Computed values

Task: estimate the DFT-r2SCAN result for orthorhombic Mo1 O8 Sc2 Zr1 (Cmmm).
Answer: elastic constant (C11) 458 GPa, elastic constant (C12) 31.9 GPa, elastic constant (C13) 138 GPa, elastic constant (C22) 318 GPa, elastic constant (C23) 123 GPa and elastic constant (C33) 444 GPa